First-principles data

InGaZnO4 with an amorphous structure, O atom (bonded to 1 Ga and 3 Zn; 3.29 Å from the defect) at interstitial H (charge -1; as H on metal; nearest metals Zn at 1.7 Å, In at 1.9 Å, Zn at 2.7 Å, In at 2.9 Å and Ga at 3.3 Å) by HSE06 on r²SCAN geometries (remark: such values missed their lab check; a learned potential made the glass; usually not the lowest form at this charge; includes a lasting rearrangement of the glass) -> ¹⁷O quadrupolar coupling constant C_Q -3.61 MHz